Simulation summary

compound  space group  case  theory  mean density of states in a window of roughly ±0.4 eV centred on E$_{F}$ [states/eV per atom]  spin polarisation in the vicinity of the Fermi level [%]  total spin magnetic moment of the cell [Bohr magnetons]  max. atomic spin moment m$_{s}$ [Bohr magnetons]
monoclinic BaYMnS$_{4}$  P2$_{1}$/m  neutral antisite manganese on the yttrium sublattice, 28-atom cell  r²SCAN  0.262  95.92  20  4.253